Task: estimate the MACE-MPA-0 (machine-learned potential) result for B substituting for C in TaNbC2 (space group R-3m) (1 in 14).
Answer: substitutional energy -0.27 eV

Q: What does DFT-PBE give for Cr<sub>2</sub>WMoSi<sub>8</sub> (space group P-1, No. 2) (remark: doubtful: it includes the strain energy of another functional's geometry)?
A: The energy of mixing ΔE<sub>mix</sub> (reference states: WCrSi<sub>4</sub> and MoCrSi<sub>4</sub>, both in space group C2/m) is -0.275 meV/atom.